crystal; space group; case; functional; RPA-corrected E_vac (most electronegative element) [eV]
LiF; Fm-3m; neutral F vacancy; r2SCAN with the RPA's correction; 7.61
Co3NiSi4; R3; neutral Si vacancy; r2SCAN with the RPA's correction; 0.43